Simulation summary

With DFT (LDA), we obtain for a B2 cobalt monoaluminide(110) slab (Pm3̄m) (7.9-Å-thick slab) an E_surf of 2.57 J m-2.